Compound, Case, Method, Distance from N to its nearest bonded neighbour at the lowest-energy domain-wall site [Å], q_Bader(N) at the most stable domain-wall site [e], Shortest bond distance around N in the more stable domain [Å], Bader partial charge of the nitrogen atom in its preferred domain [e]
nitrogen substituted on the oxygen site at the 180° domain wall on (100) in ferroelectric Pca2_1 ZrO2, "with the tetragonal pattern kept and the polar layers in register, charge -1, defect at (0.25, 0.75, 0.25) of the non-polar parent's cell, 3-fold O site, one defect per 51 Å² of wall", r²SCAN+rVV10, 2.04, -1.68, 2.01, -1.65
nitrogen substituted on the oxygen site at the 180° domain wall on (010) in ferroelectric Pca2_1 Hf0.5Zr0.5O2, "with the tetragonal pattern kept and the polar layers in register, cations ordered in planes that alternate along c, charge -1, defect at (0.25, 0.25, 0.25) of the non-polar parent's cell, 4-fold O site, one defect per 53 Å² of wall", r²SCAN+rVV10, 2.09, -1.70, 2.09, -1.70